Simulation summary

[r2SCAN+rVV10] USbSe (P4/nmm): mean ε2 over 800–2500 nm (interband only, no Drude term) = 19
[r2SCAN] PdPt6In (P4/mmm): mean ε2 over 800–2500 nm (interband only, no Drude term) = 54
[r2SCAN] Ba-Ir-Cu-Ga compound Ba₂IrCuGa₆ (R3̄m): mean ε2 over 800–2500 nm (interband only, no Drude term) = 36
[r2SCAN] Sc-Ni-Pt compound Sc₂NiPt₃ (Cmmm): mean ε2 over 800–2500 nm (interband only, no Drude term) = 26